Simulation summary

According to MACE-MPA-0 (machine-learned potential), Ag4CdCa (F-43m, no. 216) has a formation enthalpy of -0.2 eV/atom.
At the hybrid DFT (HSE06) level, CrCo3 (Pm-3m) (on the lattice of CrPd3) shows a calculated energy gap of 0.0 eV.
At the DFT (r2SCAN) level, TiMg (P-6m2, no. 187) shows a V/N of 19 Å^3/atom.
At the HSE06+D3(BJ) level, InSiS3 (C2/m, no. 12) shows a formation enthalpy of -0.8 eV/atom.
According to PET-OMat-S (machine-learned potential), GaBNP (P3m1, no. 156) (-2.4% (0001) biaxial strain) has a strain-induced change in total energy of 17.43 meV/atom and an average in-plane stress (tensile positive) of -10.07 GPa.
According to DFT (PBEsol), LiTaRuPb (F-43m) has a C44 of 77.86 GPa, an isotropic Poisson ratio (VRH) of 0.330, a longitudinal acoustic velocity (polycrystalline average) of 4.355 km/s, a transverse acoustic velocity vT in polycrystalline form of 2.192 km/s and a ΘD (elastic) of 290.6 K.
According to DFT (PBEsol), SnZnBeSiAs4 (I-4, no. 82) has a V/N of 22 Å^3/atom.
At the DFT (PBEsol) level, NbTaLu4K2O12 (Cm, no. 8) shows a Hill-averaged shear modulus GH of 41.29 GPa, a Young's modulus (Voigt–Reuss–Hill average) of 111.0 GPa, a largest normal-mode wavenumber at the simulation cell's Brillouin-zone center of 802.1 cm-1, a mixing energy relative to KLu2NbO6 and KLu2TaO6 in the C2/m structure of 0.011 meV/atom, an isotropic Poisson ratio (VRH) of 0.344 and a longitudinal acoustic velocity (polycrystalline average) of 4.726 km/s.
At the HISS level, InGa2P3 (Pmm2) shows a calculated energy gap of 2.4 eV.
According to MACE-MPA-0 (machine-learned potential), In2Zn2NiPdNb2 (P-4m2, no. 115) (remark: doubtful: it relaxed to a cell whose proportions differ from the given one's by over 8%) has a V/N of 17 Å^3/atom.
At the r2SCAN+rVV10 level, Al3Ni4Pt2Ge3 (I4/mmm, no. 139) shows a formation enthalpy of -0.4 eV/atom.
According to DFT (PBEsol), IrCuS2 (P21/m, no. 11) has a V/N of 18 Å^3/atom.
According to DFT (r2SCAN), fergusonite NbLuO4 (C2/c, no. 15) has a formation enthalpy of -3.4 eV/atom.
At the hybrid DFT (HSE06) level, CdFeRhSc (F-43m, no. 216) (remark: doubtful: the run may have ended in a false, metastable or unconverged electronic or spin state; without LO-TO splitting) shows an ω_max(Γ) of 272 cm-1.
According to PET-OMat-S (machine-learned potential), Ti2Nb2CN (Pm, no. 6) has a Hill-averaged shear modulus GH of 85.09 GPa, a Young's modulus (Voigt–Reuss–Hill average) of 223.4 GPa, an isotropic Poisson ratio (VRH) of 0.313, a longitudinal acoustic velocity (polycrystalline average) of 7.002 km/s, a transverse acoustic velocity vT in polycrystalline form of 3.655 km/s and a ΘD (elastic) of 513.0 K.
According to WC, Pd2CuAl4 (P4/mmm) (remark: doubtful: it includes the strain energy of another functional's geometry) has a formation enthalpy of -0.6 eV/atom.